First-principles data

r2SCAN gives La2O3-TiO2-Nb2O5 glass (31.9 mol% TiO2 and 7.6 mol% Nb2O5, balance La2O3) (remark: a learned potential made the glass) a static relative permittivity εr of 25.0. r2SCAN gives amorphous La32Zr7Te61 oxide (remark: a learned potential made the glass) a static relative permittivity εr of 18.7. r2SCAN with HSE06's shift predicts that amorphous Si83La17 oxynitride with 47% N (remark: a learned potential made the glass) has an index of refraction at 633 nm of 1.850. r2SCAN with HSE06's shift predicts that CaO/La2O3/Na2O-doped SiO2 glass (11.2 mol% CaO, 6.7 mol% La2O3 and 5 mol% Na2O) (remark: a learned potential made the glass) has an index of refraction at 633 nm of 1.593.